DFT results

Q: What does r²SCAN molecular dynamics give for a PKA on the F sublattice of aluminum fluoride AlF₃ (176-atom α-AlF₃ supercell at 0 K, 2-fold Al-coordinated recoil atom, direction ≈ [1̄010] + 3°, 78° to the nearest bond, b = 0.2 Å for the F atom 3.4 Å ahead) (remark: not checked against measurements; from the kinematics of one head-on collision with a free atom)?
A: The minimum hydrogen ion kinetic energy to reach the recoil threshold for any stable defect is 103 eV, the minimum helium ion kinetic energy to reach the recoil threshold for any stable defect is 34.3 eV, the minimum boron ion kinetic energy to reach the recoil threshold for any stable defect is 21.3 eV, the minimum fluorine ion kinetic energy to reach the recoil threshold for any stable defect is 19.7 eV, the minimum argon ion kinetic energy to reach the recoil threshold for any stable defect is 22.5 eV and the minimum arsenic ion kinetic energy to reach the recoil threshold for any stable defect is 30.5 eV.